Crystal & Symmetry & Method & Result \\
\hline
Sr2CaGeO & P4/mmm & r²SCAN & Sr 4d projected DOS at the Fermi level (states/eV per Sr atom) 0.008; Ca 3d projected DOS at the Fermi level (states/eV per Ca atom) 0.010; Ge 4s projected DOS at the Fermi level (states/eV per Ge atom) 0.00; Ge 4p projected DOS at the Fermi level (states/eV per Ge atom) 0.014; O 2p projected DOS at the Fermi level (states/eV per O atom) 0.00 \\
Sc8FeSn2 & Immm & r²SCAN & Sc 3d projected DOS at the Fermi level (states/eV per Sc atom) 0.84; Fe 3d projected DOS at the Fermi level (states/eV per Fe atom) 0.39; Sn 5s projected DOS at the Fermi level (states/eV per Sn atom) 0.007; Sn 5p projected DOS at the Fermi level (states/eV per Sn atom) 0.11 \\
ScCuZn$_{2}$ & Cmcm & r²SCAN & Sc 3d projected DOS at the Fermi level (states/eV per Sc atom) 1.04; Cu 3d projected DOS at the Fermi level (states/eV per Cu atom) 0.067; Zn 3d projected DOS at the Fermi level (states/eV per Zn atom) 0.011 \\
NbWMo & C2/m & r²SCAN & Nb 4d projected DOS at the Fermi level (states/eV per Nb atom) 0.39; W 5d projected DOS at the Fermi level (states/eV per W atom) 0.34; Mo 4d projected DOS at the Fermi level (states/eV per Mo atom) 0.36 \\
YNiGa & Pnma & r²SCAN & Y 4d projected DOS at the Fermi level (states/eV per Y atom) 0.59; Ni 3d projected DOS at the Fermi level (states/eV per Ni atom) 0.44; Ga 4s projected DOS at the Fermi level (states/eV per Ga atom) 0.034; Ga 4p projected DOS at the Fermi level (states/eV per Ga atom) 0.58 \\
ScRu3B4 & Cmcm & r²SCAN & Sc 3d projected DOS at the Fermi level (states/eV per Sc atom) 0.17; Ru 4d projected DOS at the Fermi level (states/eV per Ru atom) 0.62; B 2p projected DOS at the Fermi level (states/eV per B atom) 0.089 \\
Ca$_{2}$PtAlO$_{6}$ & P2$_{1}$/c & r²SCAN & Ca 3d projected DOS at the Fermi level (states/eV per Ca atom) 0.049; Pt 5d projected DOS at the Fermi level (states/eV per Pt atom) 1.34; Al 3p projected DOS at the Fermi level (states/eV per Al atom) 0.010; O 2p projected DOS at the Fermi level (states/eV per O atom) 0.46 \\
RuCu$_{2}$Zn$_{5}$ & I4/mmm & r²SCAN & Ru 4d projected DOS at the Fermi level (states/eV per Ru atom) 0.99; Cu 3d projected DOS at the Fermi level (states/eV per Cu atom) 0.065; Zn 3d projected DOS at the Fermi level (states/eV per Zn atom) 0.008 \\
Pd$_{12}$Cu$_{3}$Au & P4/mmm & r²SCAN & Pd 4d projected DOS at the Fermi level (states/eV per Pd atom) 1.39; Cu 3d projected DOS at the Fermi level (states/eV per Cu atom) 0.15; Au 5d projected DOS at the Fermi level (states/eV per Au atom) 0.23 \\
UIrGa & P$\bar{6}$2m & r²SCAN & U 6d projected DOS at the Fermi level (states/eV per U atom) 0.21; U 5f projected DOS at the Fermi level (states/eV per U atom) 1.07; Ir 5d projected DOS at the Fermi level (states/eV per Ir atom) 0.10; Ga 4s projected DOS at the Fermi level (states/eV per Ga atom) 0.011; Ga 4p projected DOS at the Fermi level (states/eV per Ga atom) 0.12 \\
HoMn2Si2 & I4/mmm & r²SCAN & Ho 5d projected DOS at the Fermi level (states/eV per Ho atom) 0.30; Mn 3d projected DOS at the Fermi level (states/eV per Mn atom) 0.59; Si 3p projected DOS at the Fermi level (states/eV per Si atom) 0.10 \\
Pd$_{2}$CuBi & Fm$\bar{3}$m & r²SCAN & Pd 4d projected DOS at the Fermi level (states/eV per Pd atom) 0.25; Cu 3d projected DOS at the Fermi level (states/eV per Cu atom) 0.10; Bi 6s projected DOS at the Fermi level (states/eV per Bi atom) 0.048; Bi 6p projected DOS at the Fermi level (states/eV per Bi atom) 0.46 \\
CuCoS$_{4}$ & P2$_{1}$/c & r²SCAN & Cu 3d projected DOS at the Fermi level (states/eV per Cu atom) 0.30; Co 3d projected DOS at the Fermi level (states/eV per Co atom) 0.61; S 3p projected DOS at the Fermi level (states/eV per S atom) 0.24 \\
Sc$_{2}$Pd$_{5}$Zn & Pbam & r²SCAN & Sc 3d projected DOS at the Fermi level (states/eV per Sc atom) 0.15; Pd 4d projected DOS at the Fermi level (states/eV per Pd atom) 0.046; Zn 3d projected DOS at the Fermi level (states/eV per Zn atom) 0.004 \\
MoPd$_{2}$Si$_{3}$ & Pmc2$_{1}$ & r²SCAN & Mo 4d projected DOS at the Fermi level (states/eV per Mo atom) 0.53; Pd 4d projected DOS at the Fermi level (states/eV per Pd atom) 0.17; Si 3p projected DOS at the Fermi level (states/eV per Si atom) 0.18 \\
FePdCu & C2/m & r²SCAN & Fe 3d projected DOS at the Fermi level (states/eV per Fe atom) 0.67; Pd 4d projected DOS at the Fermi level (states/eV per Pd atom) 0.20; Cu 3d projected DOS at the Fermi level (states/eV per Cu atom) 0.12 \\
Cs2CeThSe4 & P2/m & r2SCAN+rVV10 & Ce 5d projected DOS at the Fermi level (states/eV per Ce atom) 0.93; Ce 4f projected DOS at the Fermi level (states/eV per Ce atom) 2.00; Th 6d projected DOS at the Fermi level (states/eV per Th atom) 1.57; Th 5f projected DOS at the Fermi level (states/eV per Th atom) 0.33; Se 4p projected DOS at the Fermi level (states/eV per Se atom) 0.075 \\
MoO$_{2}$Te & P$\bar{1}$ & r2SCAN+U & Mo 4d projected DOS at the Fermi level (states/eV per Mo atom) 0.040; O 2p projected DOS at the Fermi level (states/eV per O atom) 0.037; Te 5s projected DOS at the Fermi level (states/eV per Te atom) 0.010; Te 5p projected DOS at the Fermi level (states/eV per Te atom) 0.62 \\
Sc$_{12}$Co$_{5}$In & Immm & r²SCAN & Sc 3d projected DOS at the Fermi level (states/eV per Sc atom) 0.47; Co 3d projected DOS at the Fermi level (states/eV per Co atom) 0.26; In 5s projected DOS at the Fermi level (states/eV per In atom) 0.007; In 5p projected DOS at the Fermi level (states/eV per In atom) 0.35 \\
Ti2NbCu2Zn2 & C2/m & r²SCAN & Ti 3d projected DOS at the Fermi level (states/eV per Ti atom) 0.93; Nb 4d projected DOS at the Fermi level (states/eV per Nb atom) 0.92; Cu 3d projected DOS at the Fermi level (states/eV per Cu atom) 0.12; Zn 3d projected DOS at the Fermi level (states/eV per Zn atom) 0.016 \\
Ba$_{2}$Pd$_{3}$Au & R$\bar{3}$m & r²SCAN & Ba 5d projected DOS at the Fermi level (states/eV per Ba atom) 0.60; Pd 4d projected DOS at the Fermi level (states/eV per Pd atom) 0.21; Au 5d projected DOS at the Fermi level (states/eV per Au atom) 0.096 \\
HfVSi & Pnma & r²SCAN & Hf 5d projected DOS at the Fermi level (states/eV per Hf atom) 0.51; V 3d projected DOS at the Fermi level (states/eV per V atom) 1.03; Si 3p projected DOS at the Fermi level (states/eV per Si atom) 0.11 \\
Ca$_{3}$Cu$_{2}$Al$_{7}$ & R$\bar{3}$m & r²SCAN & Ca 3d projected DOS at the Fermi level (states/eV per Ca atom) 0.40; Cu 3d projected DOS at the Fermi level (states/eV per Cu atom) 0.071; Al 3p projected DOS at the Fermi level (states/eV per Al atom) 0.32 \\
Y$_{4}$CuPSe$_{2}$ & P2/m & r²SCAN & Y 4d projected DOS at the Fermi level (states/eV per Y atom) 0.81; Cu 3d projected DOS at the Fermi level (states/eV per Cu atom) 0.056; P 3p projected DOS at the Fermi level (states/eV per P atom) 0.097; Se 4p projected DOS at the Fermi level (states/eV per Se atom) 0.089 \\